First-principles data

Calculations on Al2LiNaTe4 in I-4 (wavelength: 1550) with at 1550 nm, r2SCAN carried to HSE06's gap by Miller's rule yield a largest phase-matched effective d at 1550 nm of 0.00 pm/V, a phase-matched d²/n³ at 1550 nm of 0.00 pm²/V², a powder's d at 1550 nm of 14.36 pm/V and a d for like polarisations at 1550 nm in the best direction of 19.62 pm/V.